Computed values

Q: What does r²SCAN+U give for the rubidium lanthanum plutonium oxide Rb3La3PuO8 (R-3m, rhombohedral)?
A: The hull distance is 28 meV per atom and the density is 5.60 g/cm³.

Q: What does r2SCAN give for Sc2Rh4GeSi (Amm2, orthorhombic)?
A: The L* value is 74, the color coordinate a* is 1, the colour coordinate b* is 5 and the C* (CIELAB color) is 5.